[PET-OMat-S (machine-learned potential)] TiIrRhZn (F-43m): Debye temperature ΘD from the average sound velocity = 388.6 K
[r²SCAN] Ni2BC (Amm2), 1:1 superlattice: Debye temperature ΘD from the average sound velocity = 456.3 K
[SevenNet-0 (machine-learned potential)] TaNbCo4 (F-43m), 1:1 superlattice: Debye temperature ΘD from the average sound velocity = 320.7 K
[PET-MAD-S 1.6 (machine-learned potential)] CsRbAgCuTe2 (P3m1), 1:1 superlattice: Debye temperature ΘD from the average sound velocity = 179.8 K
[PET-OMat-S (machine-learned potential)] Cr2CN (P-6m2), 1:1 superlattice: Debye temperature ΘD from the average sound velocity = 940.5 K
[SevenNet-l3i5 (machine-learned potential)] Ag2Au2SnGeO4 (C2), 1:1 superlattice: Debye temperature ΘD from the average sound velocity = 177.5 K
[LDA] LiSePS (Pm): Debye temperature ΘD from the average sound velocity = 357.8 K
[PBEsol] Zr2CuP2 (P63/mmc): Debye temperature ΘD from the average sound velocity = 457.9 K
[r²SCAN] Pd2AlGa (P4/mmm), 3:3 superlattice: Debye temperature ΘD from the average sound velocity = 297.8 K
[MACE-MPA-0 (machine-learned potential)] CeAuSbBi (Pmm2): Debye temperature ΘD from the average sound velocity = 188.4 K
[SevenNet-l3i5 (machine-learned potential)] Si2Ge2N4SO (Cm), 1:1 superlattice: Debye temperature ΘD from the average sound velocity = 563.1 K
[SevenNet-0 (machine-learned potential)] Ti3SnN (Cmcm): Debye temperature ΘD from the average sound velocity = 365.8 K
[MACE-MPA-0+D3(BJ) (machine-learned potential)] BaSr2TeSeS (P1), 1 + 1 superlattice: Debye temperature ΘD from the average sound velocity = 240.5 K
[HSE06] MgZnS2 (P3m1), 3 + 3 superlattice: Debye temperature ΘD from the average sound velocity = 353.5 K
[PBEsol] Lu2TaNbO8 (P-1), 2 + 2 superlattice: Debye temperature ΘD from the average sound velocity = 423.0 K
[WC] SiGeS4 (I-4), 1 + 1 superlattice: Debye temperature ΘD from the average sound velocity = 280.5 K